## Ga1 In1 O4 Zn1 (R3m), Cr_Zn, ordered model, charge +2, 2 unpaired electrons, no free-carrier scattering, 1e20 defects/cm³, 300 K, relaxation-time approximation
r2SCAN + T-matrix and Boltzmann transport results
remark: this method missed its lab check on dopants that give free carriers; the defect's scattering is probably a little low; leaves out scattering by the defect's spin or reorientation; the real, disordered material conducts heat much less well
MFP below which phonons contribute 50% of the lattice thermal conductivity: 200 nm